DFT results

Formula	Space group	Case	Method	Vacuum work function [eV]
AcGaGe	P-3m1	(10-12) surface	DFT-r2SCAN	3.61
KZrRh5As2	P4/mmm, No. 123	(001)-oriented surface	DFT-PBE	1.63
LiBaNiGe	P2_1/m, No. 11	(001)-oriented surface, nonmagnetic calculation	DFT-PBE	1.92
rock salt vanadium monohydride	Fm-3m, No. 225	(110)-oriented surface	r2SCAN+rVV10	3.83
Ba2PdAg	Fm-3m, No. 225	(331)-oriented surface	DFT-r2SCAN	2.32
Cs3B2C6	R-3m, No. 166	(0001)-oriented surface, alternate slab termination	r2SCAN+rVV10	1.81
ThRu2Ge2	I4/mmm, No. 139	(001)-oriented surface, alternate slab termination	DFT-r2SCAN	2.84
MgAu8	C2/m	(001) surface, another cut	DFT-r2SCAN	5.22
BaLaS2	R-3m, No. 166	(10-14)-oriented surface	DFT-PBE	1.95
ZrBi	Cmcm, No. 63	(010)-oriented surface	DFT-r2SCAN	4.33
Pt2Ge	Pnma	(001) surface	DFT-r2SCAN	5.02
CaPdH	P4/mmm, No. 123	(111)-oriented surface	DFT-r2SCAN	3.00
AcInSi	I4_1md, No. 109	(110)-oriented surface	DFT-r2SCAN	3.43
Ca3Y8N9H2	C2/m	(001) surface	r2SCAN+rVV10	2.49
Au2ZrGa	Fm-3m, No. 225	(211)-oriented surface	DFT-r2SCAN	4.32
La5Tl2	I4/mmm	(001) surface	DFT-PBE	2.69
ThRh2	P6_3/mmc, No. 194	(11-20)-oriented surface	DFT-PBE	3.56
YScAu	Pnma, No. 62	(010)-oriented surface	DFT-r2SCAN	3.49
BaY4In3Sn2	P4/mmm, No. 123	(001)-oriented surface	DFT-PBE	1.93
K2Ta3Se6	P-62m, No. 189	(0001)-oriented surface	DFT-PBE	1.57
Sc3Zr	I4/mmm, No. 139	(112)-oriented surface	DFT-PBE	3.77
CsNiAs	Pnma	(101) surface	DFT-r2SCAN	1.76
ScPo	P63/mmc	(11-20) surface	r2SCAN+rVV10	3.37
SrLaNi2N2	Pmn2_1, No. 31	(010)-oriented surface, nonmagnetic calculation	DFT-r2SCAN	1.49